According to r2SCAN, NiPdIn₄ in I4/mcm, tetragonal has a ΔHf of -0.28 eV per atom.
At the r2SCAN level, Bi₄CoS₇ in C2/m, monoclinic shows a ΔHf of -0.39 eV per atom.
According to r²SCAN+rVV10, SrSc₄Te₆ in Cmcm, orthorhombic has a ΔHf of -1.50 eV per atom.
At the r2SCAN level, K₃OsH₇ in Fmm2, orthorhombic shows a ΔHf of -0.35 eV per atom.
According to r2SCAN, Co₄AuSe₈ in F4̄3m, cubic has a ΔHf of -0.27 eV per atom.
At the r²SCAN+rVV10 level, La₂SiTe in P6₃/mmc, hexagonal shows a ΔHf of -1.32 eV per atom.
According to r2SCAN, SrZrIr₂Al in I4̄m2, tetragonal has a ΔHf of -0.78 eV per atom.
According to r²SCAN+rVV10, C₆N₃S₂F₄ in C2/c, monoclinic has a ΔHf of -0.38 eV per atom.
According to r2SCAN, Ag₆ZnIn in R3̄, rhombohedral has a ΔHf of 0.06 eV per atom.
According to r²SCAN+rVV10, TlPdSe in C2/m, monoclinic has a ΔHf of -0.38 eV per atom.
According to r2SCAN, Ta2MoMn in Pmma has a ΔHf of -0.12 eV per atom.
According to r²SCAN+rVV10, ZnN₂H₄Te in P2₁, monoclinic has a ΔHf of -0.25 eV per atom.